DFT results

* gallium at the Σ13 (510)[001] symmetric tilt boundary of body-centered cubic Mo, solute on the roomiest Mo site, 0.76 nm² of boundary per solute atom: r2SCAN (remark: this method missed its lab check) segregation energy relative to a substitutional site in bulk Mo (negative = favorable segregation) -0.18 eV